Simulation summary

When Hf3ZnC2Bi (C2/m) is calculated with r²SCAN, the mean atomic volume is 17.0 Å³ per atom.
We ran r²SCAN on orthorhombic Pd3Sn2Ge (#62) and found that its mean atomic volume is 18.4 Å³ per atom.
When orthorhombic Y3Au4Zn2 (#38) is calculated with r²SCAN, the mean atomic volume is 20.8 Å³ per atom.
When cubic LiNiAl2 (#225) is calculated with r²SCAN, the mean atomic volume is 12.4 Å³ per atom.
When Tb3Ir2Ge3 (Cmcm) is calculated with r²SCAN, the mean atomic volume is 20.2 Å³ per atom.
When monoclinic GaTeI (#14) is calculated with r2SCAN+D4, the mean atomic volume is 35.6 Å³ per atom.
When cubic PtI2 (#229) (no spin) is calculated with r2SCAN+rVV10, the mean atomic volume is 36.2 Å³ per atom.
When CsLa3In2Se6 (P-1) is calculated with r²SCAN, the mean atomic volume is 35.9 Å³ per atom.
When MoZn4In8Sn3P15O (Pm) is calculated with r²SCAN, the mean atomic volume is 23.6 Å³ per atom.
We ran r²SCAN on orthorhombic ZrZnSb2 (#59) and found that its mean atomic volume is 22.4 Å³ per atom.
When cubic NaCr2O4 (#227) is calculated with r²SCAN, the mean atomic volume is 10.9 Å³ per atom.
We ran r²SCAN on rhombohedral Nb6Ni16Ge3As4 (#166) and found that its mean atomic volume is 12.8 Å³ per atom.